Calculated properties

PBEsol gives tetragonal Al$_{2}$CuAuTe$_{4}$ [I-42m] a bulk modulus K of 57 GPa.